First-principles data

Within GGA-PBEsol, Ga3AlSbP3 (space group R3m, #160) (on the lattice of AlGa3AsP3) is found to have a hole effective mass mh* harmonically averaged over directions of 0.211 m_e.

Within GGA-PBE, ordered In0.5Ga1.5O3 (space group Cm, #8) (-2% uniaxial strain along [100]) is found to have a volume per atom of 11.8 Å³ per atom.